Computed values

HfRu2PdIn2 (space group P4/mmm, No. 123), partner: GaN(10-10); r2SCAN; r2SCAN-calculated adhesion work W_adh at the interface with GaN(10−10): 1.65 J/m^2; Wad/W_coh on GaN(10−10) (r2SCAN): 0.57